DFT results

compound & system & functional & remark & result \\
\hline
interstitial O near the interface of amorphous Al2O3 on amorphous InGa3Zn2O8 & 0.8 Å into the amorphous InGa3Zn2O8 from interface 1, bonded to 1 O + 1 Zn at charge +1, bonded to 1 Al + 1 Ga + 1 Zn at charge -2, Fermi level at the VBM of amorphous InGa3Zn2O8, against O2 molecules & HISS & one site in one model; includes a wider rearrangement of the stack; the defect moves or rebonds away from this site; its depth differs with its charge; not checked against measurements & formation energy (charge -1) 4.18 eV \\
bare Ir(111) surface & ordered monolayer of the phosphonic acid C11H25O4P (R-PO(OH)2 → RPO3H* + ½ H2, R = 11-hydroxyundecyl) & r2SCAN+rVV10 on rev-vdW-DF2 geometries & this kind of calculation missed its lab check & packing density with the lowest energy per molecule (out of 3.93, 4.49 and 5.24) 3.93 molecules/nm² \\
a free-standing (001) film of 3 cation layers cut from α-PbO2-type (Pbcn) SnO2 & indexed on a 4.7 × 5.7 × 5.2 Å cell, bare & PBEsol on r2SCAN+rVV10 geometries & not checked against measurements & surface energy (mean of both faces) 1.55 J/m²; energy relative to the bulk rutile (P42/mnm) phase 918.4 meV per cation; energy of the crystal that it was cut from relative to the bulk rutile (P42/mnm) phase 42.4 meV per cation; magnitude of the difference between its faces' vacuum levels 0.00 eV \\
β-Si$_3$N$_4$(0001) functionalized with NH$_2$ at 6.0/nm² and NH at 6.0/nm² & band of the symmetric N-H stretch of NH2 bonded to Si (one mode per cell) at the reacting site after the step N-HfCl(NH2)2* + NH3 → N-Hf(NH2)3* + HCl (earlier: HfCl4 binds at N-H and loses Cl as HCl, then NH3 replaces the grafted group's Cl with NH2, releasing HCl (twice)), 1.5 nm² cell & DFT (PBEsol) & not checked against measurements; the product may have lower forms & infrared intensity (per cell, field normal to the surface) 2.1 km/mol \\